First-principles data

We ran r2SCAN+rVV10 on rescaled r2SCAN geometries on interstitial S in Ti2N (space group P42/mnm) (most stable site, S takes a site of N and pushes that atom out, S next to 6 Ti, host N displaced off the lattice sites, S taken from H2S with release of H2) (remark: not checked against measurements; the lowest interstitial has a host atom off its site, which may take a high barrier to reach; in the undisturbed crystal it would dissolve less, bind to vacancies more strongly and perhaps move faster) and found that its solution energy (without zero-point energy) is -0.12 eV and its solution energy (with zero-point energy from r2SCAN) is -0.18 eV.